Simulation summary

At the HSE06 hybrid DFT level, eta-Hf3N2 shows an electronic DOS in a window of about ±0.2 eV centered on the Fermi energy of 0.201 states/eV per atom.

At the DFT (PBEsol) level, TaPt2 (Cmcm) ([001], [100] shear strain component = +1.5%) shows an electronic DOS in a window of about ±0.2 eV centered on the Fermi energy of 0.441 states/eV per atom, an E(ε) − E(0) of 1.174 meV/atom and a shear stress τ of 1.614 GPa.

According to HSE06 hybrid DFT, CuAl2 (P2/m) has an electronic DOS in a window of about ±0.2 eV centered on the Fermi energy of 0.260 states/eV per atom.

According to rSCAN, BaAg2P2 (I4/mmm) (constrained to the BaCu2P2 lattice) has an electronic DOS in a window of about ±0.2 eV centered on the Fermi energy of 0.457 states/eV per atom.

According to DFT (PBEsol), BaAuCuZn (R3m) has an electronic DOS in a window of about ±0.2 eV centered on the Fermi energy of 0.528 states/eV per atom, an average Fermi velocity of 5.673 10⁵ m/s, a G_VRH of 21.02 GPa, a Young's modulus (Voigt–Reuss–Hill average) of 55.74 GPa, an elastic modulus C11 of 105.3 GPa and an elastic modulus C12 of 48.35 GPa.

According to DFT (PBEsol), TaWRu4Pt2 (I4/mmm) has an electronic DOS in a window of about ±0.2 eV centered on the Fermi energy of 0.581 states/eV per atom, a G_VRH of 197.4 GPa, a Young's modulus (Voigt–Reuss–Hill average) of 492.6 GPa, an elastic modulus C11 of 602.5 GPa, an elastic modulus C12 of 131.7 GPa and an elastic modulus C13 of 244.6 GPa.

At the DFT (PBEsol) level, VAu (Pmma) shows an electronic DOS in a window of about ±0.2 eV centered on the Fermi energy of 1.049 states/eV per atom, an average Fermi velocity of 2.663 10⁵ m/s, a G_VRH of 64.43 GPa, a Young's modulus (Voigt–Reuss–Hill average) of 174.8 GPa, a Poisson's ratio ν_H in the Hill approximation of 0.357 and a polycrystalline longitudinal elastic wave velocity v_l of 4.558 km/s.

According to r2SCAN+rVV10, TiAgZnGa (Pmmm) has an electronic DOS in a window of about ±0.2 eV centered on the Fermi energy of 0.554 states/eV per atom and an average Fermi velocity of 4.405 10⁵ m/s.